Computed values

Compound & Symmetry & System & Theory & Remark & Result \\
\hline
monoclinic lead magnesium molybdenum oxide (PbMgMo3O12) & P21/c & - & HSE06 & - & calculated energy band gap 3.7 eV \\
hexagonal tantalum germanide (TaGe2) & P6222 & - & r2SCAN & - & enthalpy of formation -0.2 eV atom⁻¹ \\
triclinic zirconium molybdenum oxide (Zr2MoO6) & P-1 & (0 1 -1) surface & r2SCAN+U & - & E_ads(H) on an anion -0.86 eV \\
orthorhombic manganese aluminum oxide (Mn2AlO6) & Pbcn & - & r2SCAN & - & magnetization M 0.6 μB per atom \\
triclinic Na2LiGe3S6 & P-1 & - & HSE06 & - & magnetization M 0.0 μB per atom \\
Rh2BiSb & P21/m & - & r2SCAN+rVV10 & - & enthalpy of formation -0.4 eV atom⁻¹ \\
orthorhombic lanthanum tungsten nitride (LaWN3) & Pna21 & - & HSE06 & - & magnetization M 0.0 μB per atom \\
cubic yttrium gallium iridium oxide (Y3Ga3Ir2O12) & Ia-3d & - & r2SCAN & - & enthalpy of formation -2.4 eV atom⁻¹ \\
rhombohedral Tl3SbS3 & R3m & (21-31) surface & r2SCAN+rVV10 & - & E_surf 0.4 J m⁻² \\
tetragonal intermetallic KPdSn3 & I4mm & - & r2SCAN & - & modulus of rigidity 13 GPa; Young's modulus (Y) 37 GPa \\
monoclinic Hf2NbMo2C4H & C2/m & (3 0 -1) surface & PBEsol & - & E_surf 1.9 J m⁻² \\
cubic intermetallic TaNbRe2 & Fm-3m & (1 1 0) surface & PBEsol & - & electron work function 4.8 eV \\
NaLiLa7Co4Zn4B4 & I4mm & - & r2SCAN+rVV10 & - & ρ 5.87 g/cc; energy above the convex hull of competing phases 15 meV atom⁻¹; energy of cohesion 4.33 eV atom⁻¹; electronic DOS g(EF) 0.66 per eV per atom \\
triclinic (As2H4)(H2S)6(As4S4)4 & P-1 & neutral As vacancy, As-rich & r2SCAN+rVV10 & - & formation energy 0.8 eV \\
Cu3TiTe4 & P-43m & (100) surface & RPBE & on (100), next to Te and Ti & DFT-RPBE H2 dissociation barrier starting from the gas-phase molecule 0.74 eV; RPBE energy barrier for H2 dissociation from the molecularly adsorbed state 0.99 eV; RPBE transition-state energy for H2 dissociation 0.74 eV \\
monoclinic intermetallic GdAg9Au17 & Cm & - & r2SCAN & - & ρ 15.45 g/cc; energy above the convex hull of competing phases 37 meV atom⁻¹; energy of cohesion 3.39 eV atom⁻¹; electronic DOS g(EF) 0.29 per eV per atom \\